Calculated properties

DD-PBE0 on HSE06 geometries gives a Pd dopant on a Mg site in rock-salt MgO (charge +1, spin 1/2, about D4h symmetry, nucleus: Mg with 6 O at 2.07 to 2.20 Å, 4.24 Å from the atom with the most spin, mean of 4 alike) (remark: the isotropic part lacks core polarization) an isotropic ²⁵Mg hyperfine coupling a of -0.54 MHz and an axial ²⁵Mg hyperfine coupling b (A∥ = a + 2b) of -0.11 MHz.